Calculated properties

HSE06 run on tetragonal Sc4BiSb3S4 in I4mm, tetragonal finished: DOS within ~0.4 eV of E_F = 0.342 states/eV per atom
SG4 run on rhombohedral ordered Hg0.2Zn0.8S0.4Se0.6 in R3m, rhombohedral finished: electron effective mass = 0.09 m_0
LDA run on cubic SrCaAuBi in F-43m, cubic (remark: doubtful: the gap is so narrow that the bands may be inverted) finished: electron effective mass = 0.10 m_0
PET-MAD-S 1.6 (machine-learned potential) run on Cs2TiSe3 in Cmcm, +2% biaxial strain in the (010) plane, other dimensions held finished: softest optical mode frequency at q = 0 (negative if unstable) = 30.97 cm⁻¹
vdW-DF-cx run on MgCd4Se5 in R3m finished: calculated smallest valence-to-conduction band gap at the same k-point = 0.702 eV
PET-MAD-S 1.6 (machine-learned potential) run on tetragonal ordered MgHf0.5Zr0.5Pt2 in P4/mmm, tetragonal finished: shear modulus (VRH average) = 18.52 GPa, VRH-averaged elastic modulus E = 53.27 GPa, elastic constant C11 = 183.4 GPa, elastic constant C12 = 105.6 GPa, elastic constant C13 = 139.2 GPa, elastic constant C33 = 153.5 GPa
HSE06 run on tetragonal LaScOTe2 in P4/nmm, tetragonal finished: E_form = -2.3 eV/atom
rev-vdW-DF2 run on tetragonal CaFe2Al3 in P4/mmm, tetragonal, shear strain of +1.12% between the [110] and [001] directions finished: DOS within ~0.2 eV of E_F = 0.932 states/eV per atom, spin polarisation of the electronic states near the Fermi level = -55.83 %, largest atomic spin magnetic moment = 0.543 μ_B, energy difference ΔE with respect to the unstrained lattice = 0.493 meV atom⁻¹, tangential stress = 0.934 GPa
WC run on triclinic ordered MgAu2Se1.5S2.5 in P1, triclinic finished: electron effective mass = 0.72 m_0
MS-PBEl run on Ba2FeAgO6 in Fm-3m (remark: not the ground state) finished: volume per atom = 13 Å³/atom
r2SCAN+SOC run on orthorhombic Li2CsCl3 in Immm, orthorhombic finished: volume per atom = 24 Å³/atom
HISS run on monoclinic TiZn5 in P2/m, monoclinic finished: volume per atom = 15 Å³/atom